Simulation summary

We ran DFT-r2SCAN on tetragonal Ta4AlGe in I422 and found that its volume is 16.8 Å³/atom.

When rhombohedral YScO2 in R-3m is calculated with DFT-r2SCAN, the volume is 16.7 Å³/atom.